Computed values

* Ga2Si2Se7 in C2/m: SevenNet-0 (machine-learned potential) (remark: without LO-TO splitting) highest optical phonon frequency at Γ 374 cm^-1
* In2Ga2PSb3 in P3m1, -2.4% isotropic strain within the (0001) plane: DFT-r2SCAN volume per atom 28.7 Å3/atom